DFT results

According to HSE06 on r2SCAN geometries, an O atom (bonded to 3 Ga; 3.76 Å from the defect) at interstitial H (charge -1; as a hydroxyl; nearest metals Ga at 2.5 Å, Ga at 2.5 Å, Ga at 2.8 Å, Ga at 3.0 Å and Ga at 3.0 Å) in Ga2O3 in the amorphous state (remark: such values missed their lab check; a learned potential made the glass; metals trap two of the electrons, and in HSE06 such forms are almost never as stable as charge +1; includes a lasting rearrangement of the glass) has an electric quadrupole coupling constant C_Q of the O-17 nucleus of 3.14 MHz.

According to LAK on r2SCAN geometries, an O atom (bonded to 1 In and 2 Ga; 3.78 Å from the defect) at an O vacancy (charge +2; the missing O was bonded to 1 Ga and 2 Zn; nearest metals Zn at 2.2 Å, Zn at 2.4 Å, Ga at 2.5 Å, Ga at 2.7 Å and Ga at 2.7 Å) in amorphous InGaZnO4 (cooled at 270 K/ps) (remark: such values missed their lab check; a learned potential made the glass; includes a lasting rearrangement of the glass) has an electric quadrupole coupling constant C_Q of the O-17 nucleus of 4.47 MHz.

According to HSE06 on r2SCAN geometries, an O atom (bonded to 2 In and 1 Ga; 2.76 Å from the defect) at an O vacancy holding two H (charge 0; as two H on metals; the missing O was bonded to 3 In and 1 Ga; nearest metals Ga at 1.9 Å, In at 2.3 Å, In at 2.6 Å, In at 2.6 Å and Ga at 3.3 Å) in amorphous In-Ga-Zn oxide (In:Ga:Zn = 2:1:2) (remark: such values missed their lab check; a learned potential made the glass) has an electric quadrupole coupling constant C_Q of the O-17 nucleus of 5.85 MHz.

At the HSE06 on r2SCAN geometries level, an O atom (bonded to 3 In; 2.01 Å from the defect) at interstitial H (charge -1; as a hydroxyl; nearest metals In at 2.6 Å, In at 2.7 Å, In at 3.0 Å, In at 3.0 Å and In at 3.1 Å) in amorphous In-Ga-Zn oxide (In:Ga:Zn = 3:1:2) (remark: such values missed their lab check; a learned potential made the glass; the structure isn't a minimum in HSE06; it may ionize in a larger cell; metals trap two of the electrons, and in HSE06 such forms are almost never as stable as charge +1; includes a lasting rearrangement of the glass) shows an electric quadrupole coupling constant C_Q of the O-17 nucleus of 2.83 MHz.

According to r2SCAN, an O atom (bonded to 3 In and 1 Zn; 2.66 Å from the defect) at an O vacancy (charge +2; the missing O was bonded to 1 In and 3 Zn; nearest metals Zn at 2.0 Å, In at 2.3 Å, Zn at 2.4 Å, Zn at 2.5 Å and In at 3.6 Å) in In-Ga-Zn oxide (amorphous, 5:1:6 metal atomic ratio) (remark: such values missed their lab check; a learned potential made the glass) has an electric quadrupole coupling constant C_Q of the O-17 nucleus of 1.70 MHz and an asymmetry parameter η of the electric field gradient tensor of 0.38.

At the LAK on r2SCAN geometries level, an O atom (bonded to 2 Ga and 1 Zn; 2.77 Å from the defect) at interstitial H (charge -1; as H on metal; nearest metals Zn at 1.7 Å, Ga at 1.9 Å, Ga at 2.5 Å, Ga at 2.8 Å and Zn at 3.1 Å) in In-Ga-Zn oxide (amorphous, 1:2:1 metal atomic ratio) (remark: such values missed their lab check; a learned potential made the glass; usually not the lowest form at this charge; includes a lasting rearrangement of the glass) shows an electric quadrupole coupling constant C_Q of the O-17 nucleus of 4.76 MHz.